Simulation summary

r²SCAN run on alpha-Al2O3 (R-3c, #167), interstitial Al (Al_i), charge -1, C1 symmetry, atom: the defect's Al, with 3 O and 2 Al as neighbours (remark: the structure may be metastable in r2SCAN) finished: Einstein frequency along the stiffest axis (all other atoms fixed) = 531 cm⁻¹, middle principal Einstein frequency of the atom with the rest of the lattice held fixed = 453 cm⁻¹, single-atom vibrational frequency in the softest direction with all other atoms frozen = 427 cm⁻¹
HSE06 ΔSCF run on amorphous In3GaZn2O8 capped with amorphous HfO2, In atom (bonded to 3 O at 2.15 to 2.45 Å; 1.6 Å from the defect's centre; 0.5 Å into the amorphous In3GaZn2O8 from the interface) at an O vacancy (charge 0; 0.7 Å into the amorphous In3GaZn2O8 from the interface) in a stack (remark: atoms' shifts narrowly missed their lab check; one small model of the interface) finished: In 3d binding energy shift relative to the average inside the defect-free amorphous In3GaZn2O8 = -0.16 eV
rev-vdW-DF2 run on O(ads) on Ru(0001) with an existing CH3 coverage of 5.9 nm⁻², slab cell with a surface area of 1.02 nm² finished: shortest O–Ru bond length between adsorbate and surface = 1.98 Å
r2SCAN+rVV10 run on clean m-ZrO2(-111), reaction SiH3(NiPr2) → SiH3* + NiPr2* (dissociative adsorption), A_cell = 1.33 nm² (remark: so low a frequency is only rough) finished: lower limit of the transition-state imaginary vibrational frequency = 86 cm⁻¹
ωB97M-V//PBE0-D3(BJ) run on gas-phase reaction AlMe2(NiPr2) → AlHMe2 + iPrN=CMe2 (remark: not checked against measurements) finished: reaction free energy at 700 K and 1 bar = 16 kJ/mol
HSE run on AlN, B–Li complex (BAl–LiAl), charge -1, spin 1/2, about C1 symmetry, nucleus: N with 1 B at 1.67 Å and 3 Al at 1.93 to 1.94 Å, 2.5 Å from the atom with the most spin finished: p-orbital spin population in the atom's PAW sphere = 0.064 electrons
HSE06 + one-dimensional multiphonon theory run on 4H-SiC, Mg–C complex (Mg_Si–C_i), at the k site of Si, total magnetic moment 0 μ_B for q = 0 and 1 μ_B for q = -1 (remark: other routes probably dominate; such values missed their lab check badly, and real capture can be far faster) finished: direct multiphonon hole capture cross-section at 300 K, charge state -1 = 6.1e-21 cm², direct multiphonon hole capture cross-section at 150 K, charge state -1 = 8.6e-21 cm², direct multiphonon hole capture cross-section at 450 K, charge state -1 = 7.7e-21 cm², hole trapping coefficient at 300 K via direct multiphonon emission, trap charge state -1 prior to capture = 5.5e-14 cm³/s, activation energy of the hole capture cross section near 300 K for charge state -1 = 0.00 eV
HISS run on O-site Cl dopant in a-InGaZnO4 (270 K/ps quench), site mean (remark: a learned potential made the glass; not checked against measurements) finished: Fermi level, counted upwards from the conduction band minimum, at which the ion takes two electrons and parts into a neutral O vacancy and a distant ion (charge +1) = 0.11 eV
r²SCAN run on hexagonal TaN (P-62m, #189), Co incorporated on the Ta sublattice (CoTa), lowest-energy inequivalent site (remark: not checked against measurements; may not be converged with the cell's size) finished: Co impurity formation energy, referenced to bulk Co and bulk Ta = 2.99 eV
HSE06 on r2SCAN geometries (VASP) run on hexagonal CdSe (P6_3mc, #186), Mg_Cd at the (0001) I2 stacking fault, charge state 0, relative to its bulk site (remark: not checked against measurements) finished: E_seg (cubic stacking, 0.4 Å from the fault midplane toward the cation face) = 0.007 eV, E_site (cubic stacking, 3.1 Å from the fault midplane toward the anion face) = 0.002 eV
HISS run on interstitial H near the interface of pseudomorphic In0.5Ga0.5As on InP(001), 3.1 Å into the In0.5Ga0.5As from interface 1, bonded to 1 As at charge +1, bonded to 1 Ga at charge -1, Fermi level at the VBM of In0.5Ga0.5As, against H2 molecules (remark: one site in one model; not checked against measurements) finished: defect formation energy in charge state +1 = 0.44 eV, defect formation energy in charge state 0 = 1.73 eV
r2SCAN+rVV10 run on perovskite CaTiO3 with 1 Zn for Ca in 8 formula units, stress-free, space group Pm (remark: not checked against measurements) finished: average Ca–ligand bond length = 2.448 Å, shortest Ca bond length = 2.286 Å, effective CN of Ca atoms = 7.6, maximum displacement d_max of Ca from its ideal site = 0.36 Å, average Zn–ligand bond length = 1.992 Å, shortest Zn bond length = 1.931 Å
rev-vdW-DF2 run on atomic C adsorbed on Al/Co-terminated CoAl(110) precovered with 6.6 AlCl per nm², 0.91 nm² cell (remark: this method missed its lab check on clean surfaces) finished: E_form using CH4 gas and H2 gas as references = 1.76 eV, ΔE_ads relative to the clean surface (positive = weaker adsorption) = 0.28 eV
r2SCAN+rVV10 run on α-cristobalite SiO2(101) with a single-silanol surface concentration of 4.9 × 10¹⁴ cm⁻², reaction O-WF5* + glycol → O-WF4(OCH2CH2OH)* + HF (co-reactant's ligand exchange; following O-H* + WF6 → O-WF5* + HF; the grafted W is bonded to one O of the surface), A_cell = 1.63 nm² finished: saddle-point distance R(W···O) of the bond formed in the reaction = 2.01 Å, saddle-point distance R(H···O) of the bond formed in the reaction = 1.04 Å, saddle-point distance R(H···F) of the bond formed in the reaction = 1.29 Å, transition-state O-H bond length, shorter of the two bonds broken = 1.08 Å, interatomic O-H distance at the TS for the longer of two bonds that break = 1.52 Å, saddle-point distance R(W···F) of the bond broken in the reaction = 2.08 Å
DD-r2SCAN run on HfZrO4 (Pc), C on O's site next to interstitial H, on the O site with 1 Hf + 2 Zr neighbours at a mean 2.11 Å, net spin 0 μB at charge +1 and 1 μB at charge 0 (remark: a lower electronic state was found; one charge is never the lowest (negative U); one vibration describes it poorly; from an extrapolated curve; such barriers missed their lab check, and real ones can be far lower) finished: classical barrier to electron trapping by the defect in charge state +1, from configuration-coordinate curves = 0.02 eV, Marcus activation energy for electron capture by the defect in charge state +1 = 0.00 eV
HSE06+D3(BJ) run on an S vacancy with added Cl near the interface of amorphous Al2O3 on monolayer MoS2, 1.5 Å into the monolayer MoS2 from interface 1 (remark: one site in one model) finished: M_tot (spin) for charge state -1 = 2 μB, shortest bond distance from the Cl atom, to a neighbouring Mo, charge state -1 = 2.491 Å, IAO atomic charge of Cl for the defect in charge state -1 = -0.32 e, largest atomic Hirshfeld spin population, on Mo, charge state -1 = 0.76 μB